Simulation summary

elementary step CCHCHCHCO* + * → CCHCHCHC* + O* on Rh(100) | optB88-vdW//rev-vdW-DF2 (remark: the same calculation in rev-vdW-DF2 missed its lab check) | forward barrier Ea,fwd, referenced to the adsorbed reactant 0.85 eV
reaction MoO2(acac)2* → MoO2(acac)* + acac* on Mo(321) precovered with 5.4 CO per nm², 1.67 nm² cell, acac: acetylacetonate | r2SCAN+rVV10//rev-vdW-DF2 (remark: the same calculation in rev-vdW-DF2 missed its lab check on clean surfaces' barriers; the surface itself rearranges; the layer rearranges into a higher form than its reference, and a lower one may exist; DFT didn't follow the whole path) | forward barrier Ea,fwd, referenced to the adsorbed reactant 0.67 eV | saddle-point energy with respect to the gaseous reactant -4.79 eV
reaction chd* → cyclo[CH2CHCHCHCHCH]* + H* on Ru(0001) precovered with 1.3 cod per nm², 1.59 nm² cell, chd: 1,3-cyclohexadiene, cod: 1,5-cyclooctadiene | RPBE//rev-vdW-DF2 (remark: an adsorbed state may be short-lived) | forward barrier Ea,fwd, referenced to the adsorbed reactant 0.11 eV
Ir(CH2CHCH2)(CO)3(ads) → Ir(CH2CHCH2)(CO)2(ads) + CO(ads) on Ir(100) | rev-vdW-DF2 (remark: this method missed its lab check; it probably has a faster way to split) | forward barrier Ea,fwd, referenced to the adsorbed reactant 0.08 eV | saddle-point energy with respect to the gaseous reactant -5.03 eV